Computed values

1. bare Mo(110), Ge atom (in GeH; bonded to H, and to 4 Mo of the surface) of reacted GeH4 (split into GeH (on Mo) and 3 × H (on Mo)), coverage 0.89 per nm²: PBEsol ΔSCF on r2SCAN+rVV10 geometries (remark: not checked against measurements; a 3p hole stands in for the 3d one; other products may be lower) XPS chemical shift of Ge 3d5/2 vs. Ge bonded to 4 H in GeH4(g) (adsorbate-free surface work function added) -3.53 eV
2. α-cristobalite SiO2(101) with 4.9 Q³ silanols/nm², Ge atom (in GeH2; bonded to 2 H, and to O and Si of the surface) of reacted GeH2 (turned into GeH3O (with OH from the slab, on Si)), at a coverage of 0.61/nm²: r2SCAN ΔSCF on r2SCAN+rVV10 geometries (remark: not checked against measurements; a 3p hole stands in for the 3d one; other products may be lower) shift in Ge 3d5/2 core ionisation energy relative to germanium attached to 2 H in GeH2 gas -1.16 eV, initial-state part of BE(Ge 3d5/2) − BE(3d5/2 of Ge bonded to 2 H in GeH2 gas) 0.41 eV, Ge 3d5/2 final-state shift (screening part only) vs. Ge bonded to 2 H in GeH2(g) -1.57 eV
3. clean Ir(111), Ge atom (in Cl3Ge; bonded to 3 Cl, and to Ir of the surface) of reacted GeCl4 (split into Cl3Ge (on Ir) and Cl (on Ir)), at a coverage of 0.98/nm²: r2SCAN ΔSCF on r2SCAN+rVV10 geometries (remark: not checked against measurements; a 3p hole stands in for the 3d one; other products may be lower) XPS chemical shift of Ge 3d5/2 vs. Ge bonded to 4 Cl in GeCl4(g) (adsorbate-free surface work function added) -3.36 eV, germanium 3d5/2 chemical shift (initial-state part, relative to germanium bonded to 4 Cl in GeCl4 vapour, after adding the work function of the surface without adsorbates) -0.58 eV, core-hole relaxation component of the germanium 3d5/2 binding energy shift relative to Ge bonded to 4 Cl in an isolated GeCl4 molecule, vacuum-aligned by adding the work function of the adsorbate-free slab -2.78 eV
4. bare Cu(111), Ge atom (bonded to 3 Cu of the surface) of reacted GeI4 (split into GeI (on Cu) and 3 × I (on Cu)), coverage 1.14 per nm²: RPBE ΔSCF on r2SCAN+rVV10 geometries (remark: not checked against measurements; a 3p hole stands in for the 3d one; other products may be lower) XPS chemical shift of Ge 3d5/2 vs. Ge bonded to 4 I in GeI4(g) (adsorbate-free surface work function added) -4.31 eV
5. β-Si3N4(0001) slab terminated by 6.0 NH2 and 6.0 NH per square nanometer of surface, Ge atom (bonded to 4 Cl, and to N of the surface) of intact adsorbed GeCl4, at a coverage of 0.67/nm²: HSE06 ΔSCF on r2SCAN+rVV10 geometries (remark: not checked against measurements; a 3p hole stands in for the 3d one; a bond of the surface opens) shift in Ge 3d5/2 core ionisation energy relative to germanium attached to 4 Cl in GeCl4 gas -4.00 eV
6. clean (010)-oriented NiSi surface (Pnma convention, b shorter than a and c), Ge atom (in Cl2Ge; bonded to 2 Cl, and to Ni of the surface) of reacted GeCl4 (split into Cl3Ge (on Ni and Si) and Cl (on Si)), at a coverage of 0.89/nm²: RPBE ΔSCF on r2SCAN+rVV10 geometries (remark: not checked against measurements; the thin slab distorts; the surface is metastable, as it has a lower form; a 3p hole stands in for the 3d one; other products may be lower) XPS chemical shift of Ge 3d5/2 vs. Ge bonded to 4 Cl in GeCl4(g) (adsorbate-free surface work function added) -4.22 eV
7. bare CoSi2(111), ending in a Si-Co-Si trilayer, Ge atom (in Cl3Ge; bonded to 3 Cl, and to Co of the surface) of reacted GeCl4 (split into Cl3Ge (on Co and Si) and Cl (on Co and Si)), coverage 0.91 per nm²: RPBE ΔSCF on r2SCAN+rVV10 geometries (remark: not checked against measurements; a 3p hole stands in for the 3d one; other products may be lower) XPS chemical shift of Ge 3d5/2 vs. Ge bonded to 4 Cl in GeCl4(g) (adsorbate-free surface work function added) -3.59 eV
8. α-Al2O3 (0001) (hydroxylated, bridging OH: 15.3 nm⁻²), Ge atom (bonded to 2 Cl, and to O of the surface) of intact adsorbed GeCl2, at a coverage of 0.73/nm²: r2SCAN ΔSCF on r2SCAN+rVV10 geometries (remark: not checked against measurements; a 3p hole stands in for the 3d one) shift in Ge 3d5/2 core ionisation energy relative to germanium attached to 2 Cl in GeCl2 gas -3.16 eV, initial-state part of BE(Ge 3d5/2) − BE(3d5/2 of Ge bonded to 2 Cl in GeCl2 gas) -1.97 eV, Ge 3d5/2 final-state shift (screening part only) vs. Ge bonded to 2 Cl in GeCl2(g) -1.19 eV